DFT results

crystal  system  functional  remark  shortest nonbonded distance from adsorbate Si to surface Cl [Å]  largest change in Si-Si bond length on adsorption [Å]  largest change in Si-H bond length on adsorption [Å]
Si2H6 adsorption on Si(100)-2×1 with a single Cl on each atom of every dimer  adsorbed as the whole molecule, 0.85 per square nanometre  r2SCAN+rVV10  at best metastable, as a reacted form is lower in r2SCAN+rVV10  3.66  0.005  -0.001